First-principles data

r2SCAN predicts that Ti₃Cr₂Ge₃ (P6₃/mcm) has a mass density of 6.40 g/cm3, a ΔE vs. competing phases of 30 meV/atom, a cohesive energy of 4.56 eV per atom and an electronic density of states at the Fermi level N(E_F) of 0.87 per eV per atom.
r2SCAN predicts that LaPt₃Ga₄ (P4/mmm) has a net magnetization of 0.00 Bohr magnetons per atom.
r²SCAN+rVV10 gives Nb₂WMo₂O₁₄ (C2/c) an average volume per atom of 14.2 Å^3/atom.
r2SCAN predicts that TlCuThSeS2 (Cmcm) has a mass density of 6.69 g/cm3, a ΔE vs. competing phases of 5 meV/atom and a cohesive energy of 4.72 eV per atom.
r²SCAN+rVV10 predicts that LiGa₄As₃Se₂ (I4̄m2) has a net magnetization of 0.00 Bohr magnetons per atom.
HSE06 gives NaLiO (P6₃/mmc) a calculated lowest direct bandgap of 4.83 eV.
r2SCAN predicts that Mg₂Pt₁₃Ag₅ (C2/m) has a mass density of 16.56 g/cm3, a ΔE vs. competing phases of 42 meV/atom and an electronic density of states at the Fermi level N(E_F) of 0.78 per eV per atom.
HSEsol predicts that TlAg15Mg8Ge8Se32 (P2) has a net magnetization of 0.00 Bohr magnetons per atom.
r2SCAN gives Hf₂CSb₂ (P3̄m1) a formation energy of -0.67 eV per atom.
RPBE gives the (100) surface of LaTh3CN3 (Pm-3m) a RPBE-calculated hydrogen adsorption energy ΔE_H* of -0.12 eV.
r2SCAN gives BaPtZn (P6₃/mmc) a formation energy of -0.74 eV per atom.
r2SCAN predicts that the (110) surface of ScW2B4 (Immm) has a workfunction of 4.24 eV.
r2SCAN predicts that Na₄Mg₃ZnH₁₂ (P1̄) has a mass density of 1.89 g/cm3, a ΔE vs. competing phases of 34 meV/atom and a cohesive energy of 2.18 eV per atom.
r²SCAN+rVV10 predicts that the MgIn₂S₄ (100) surface (Fd3̄m) has a surface formation energy of 0.66 J m⁻².
r²SCAN+rVV10 gives Ag₂CdSnTe₂Se₂ (Fmm2) a net magnetization of 0.00 Bohr magnetons per atom.
r²SCAN+rVV10 predicts that Hg₃(BF₄)AsS (P3m1) has a bulk elastic modulus of 24 GPa.
r2SCAN gives Li₂W₂O₇ (P2₁/c) a net magnetization of 0.00 Bohr magnetons per atom.
HSE06 gives LiBa₃SbO₆ (R3̄c) a calculated electronic band gap of 4.88 eV.
r2SCAN predicts that Sr2InRuO6 (R-3) has a formation energy of -2.22 eV per atom.
r²SCAN+rVV10 predicts that CuAlI₄ (P4̄3n) has an average volume per atom of 45.7 Å^3/atom.
HSE06 gives RbSr3N8 (P4/nmm) a calculated electronic band gap of 0.00 eV.
r2SCAN gives interstitial O in Hf₂BSb (P6₃/mmc) a binding energy E_b of one inserted O atom of 2.99 eV, a partial atomic volume of a single added O atom of 8.8 Å³ and a M_tot(host cell + one O atom) − M_tot(host cell) of 0.00 Bohr magnetons.
r2SCAN gives ε-Ni₃N a mass density of 8.22 g/cm3, a ΔE vs. competing phases of 31 meV/atom, a cohesive energy of 4.66 eV per atom and an electronic density of states at the Fermi level N(E_F) of 0.53 per eV per atom. In the lab, Ni3N (hexagonal, P6322) shows a density of 7.66 g/cm³.
r2SCAN gives the PaVO₅ (110) surface (Pba2) a surface formation energy of 0.68 J m⁻².